Simulation summary

Crystal & Space group & Case & Functional & Calculated minimum direct energy gap [eV] & experimental value \\
\hline
hexagonal LiCaP & P$\bar{6}$2m & (0001) plane strained biaxially by -1% & GW (G₀W₀@PBE) & 2.494 & - \\
rhombohedral CaSnO$_3$ & R3m & at a pressure of 4 GPa & PBEsol & 2.788 & - \\
TiSSe & - & two-dimensional (2D) nanosheet & HSE06 & 1.698 & - \\
orthorhombic Sc$_3$AlN$_4$ & Cmmm & - & RPBE & 0.305 & - \\
NaCl-type CuCl & - & - & GW (G₀W₀@PBE) & 2.875 & CuCl (F-43m): band gap 3.4 eV \\
trigonal SnSSe & P3m1 & lattice fixed to that of GeSSe & HSEsol & 2.069 & - \\
2H-SiGe & - & - & PBE0 & 1.809 & - \\
wurtzite CdSe & P63mc & - & r2SCAN & 1.105 & band gap 1.75 eV (wurtzite, 298 K) \\
hexagonal WMoO$_4$ & P$\bar{6}$m2 & ε_[1$\bar{1}$00] = -0.5%, uniaxial & PBEsol & 1.251 & - \\
monoclinic RbAlPBr & Cc & - & vdW-DF-C09 & 2.059 & - \\
trigonal Cu$_2$InGaO$_4$ & P$\bar{3}$m1 & (10$\bar{1}$0) plane strained biaxially by +0.8% & HSE03 & 2.440 & - \\
tetragonal MgZnF$_4$ & I4$_1$/amd & - & rev-vdW-DF2 & 4.307 & - \\